Calculated properties

crystal	space group	system	method	remark	substitution energy [eV]
1T-TiTe2	P-3m1	Ta substituting for Ti, 1 in 9	PET-OMat-S (machine-learned potential)	doubtful: it includes the strain energy of another functional's geometry	1.09
Cd$_{2}$ZnTe$_{3}$	P1, #1	arsenic-for-tellurium substitution (site 6 of 6), 1/12 substitution	r2SCAN+SOC	doubtful: it includes the strain energy of another functional's geometry	1.33
La$_{4}$Pt$_{3}$Ag	Pmm2, #25	gold-for-silver substitution, 1/4 substitution	r2SCAN+rVV10	doubtful: it includes the strain energy of another functional's geometry	-1.28
In$_{3}$Ga$_{3}$Al$_{2}$Sb$_{8}$	Cm, #8	silicon-for-gallium substitution (site 1 of 3), 1/9 substitution	hybrid DFT (HSE06)	doubtful: it includes the strain energy of another functional's geometry	1.68
hafnium triselenide	P2$_{1}$/m, #11	rhodium-for-hafnium substitution, 1/8 substitution	MACE-MPA-0+D3(BJ) (machine-learned potential)	-	4.30
CaAu2Ge2	I4/mmm	Sb substituting for Ge, 1 in 10	vdW-DF3-opt2	-	0.18
SrBiNO$_{5}$	P1, #1	tin-for-bismuth substitution, 1/4 substitution	DFT (r2SCAN)	-	0.26
Ti3ZnN	Cmcm	P substituting for N, 1 in 6	r2SCAN+rVV10	-	2.85
Y$_{2}$AuP$_{2}$O	C2/m, #12	fluorine-for-oxygen substitution, 1/6 substitution	DFT-PBEsol	-	0.20
In7AlP2Sb6	Pm	Mg substituting for In (site 3 of 7), 1 in 14	PET-OMat-S (machine-learned potential)	-	-0.18
La$_{2}$YLuO$_{6}$	P2$_{1}$/c, #14	hafnium-for-lutetium substitution, 1/4 substitution	DFT-PBEsol	-	1.56
δ′-dititanium nitride	-	lanthanum-for-titanium substitution, 1/20 substitution	r2SCAN+SOC	doubtful: it includes the strain energy of another functional's geometry	3.43